formula	symmetry	functional	result
Cm₂Cl₅	C2/c	r²SCAN	shortest Cm–Cl bond length 2.81 Å
CaLa₂Y	R3m	r²SCAN	shortest La–Y bond length 3.67 Å; first-neighbor distance r(Ca–Ca) 3.78 Å
Ca₃Pd₆Ga₂	Im-3m	r²SCAN	shortest Pd–Ga bond length 2.56 Å; shortest Ca–Pd bond length 3.04 Å
C12H19CuN5O2S	P-1	r2SCAN+rVV10	shortest O–H bond length 1.04 Å; shortest C–H bond length 1.09 Å; shortest C–N bond length 1.17 Å; shortest O–N bond length 1.29 Å; shortest C–S bond length 1.64 Å; shortest Cu–N bond length 1.96 Å
LaScMgGa	F-43m	r²SCAN	shortest La–Ga bond length 3.16 Å; shortest La–Mg bond length 3.16 Å; shortest Sc–Mg bond length 3.16 Å
BaNiMo₂O₈	R-3	r2SCAN+U	shortest Mo–O bond length 1.76 Å; shortest Ni–O bond length 2.06 Å; shortest Ba–O bond length 3.00 Å
Ba6As2I3Cl	C2/m	r2SCAN+rVV10	shortest Ba–As bond length 3.21 Å; shortest Ba–Cl bond length 3.28 Å; shortest Ba–I bond length 3.53 Å
Sc₈CoAg₂	C2/m	r²SCAN	shortest Sc–Co bond length 2.62 Å; shortest Sc–Ag bond length 2.71 Å
ordered BaIn₀.₅Ga₀.₅	Amm2	r²SCAN	first-neighbor distance r(Ga–Ga) 2.58 Å; shortest In–Ga bond length 2.72 Å; shortest Ba–Ga bond length 3.43 Å; shortest Ba–In bond length 3.60 Å
C14H17N3O4S	P-1	r2SCAN+rVV10	shortest H–O bond length 0.98 Å; shortest H–N bond length 1.02 Å; shortest C–H bond length 1.08 Å; shortest C–O bond length 1.22 Å; shortest C–N bond length 1.29 Å; first-neighbor distance r(C–C) 1.37 Å
Y₆ZnTe₃S₂	C2/m	r2SCAN+rVV10	shortest Y–Zn bond length 2.80 Å; shortest Y–S bond length 2.82 Å; shortest Y–Te bond length 3.09 Å
Sc₂Mg₂Co	I4/mmm	r²SCAN	shortest Sc–Co bond length 2.73 Å; first-neighbor distance r(Mg–Mg) 3.08 Å
Ba5RhAu2O	Cmc21	r²SCAN	shortest Ba–O bond length 2.38 Å; shortest Ba–Rh bond length 2.84 Å; shortest Ba–Au bond length 3.39 Å
Rb₂CaCd₂S₄	C2/m	r2SCAN+rVV10	shortest Cd–S bond length 2.46 Å; shortest Ca–S bond length 2.83 Å; shortest Rb–S bond length 3.40 Å
Au₄InSi	P-1	r²SCAN	shortest Au–Si bond length 2.45 Å; shortest Au–In bond length 2.79 Å
Cr₅Co₆Ru	Cmmm	r²SCAN	shortest Cr–Co bond length 2.46 Å; shortest Co–Ru bond length 2.48 Å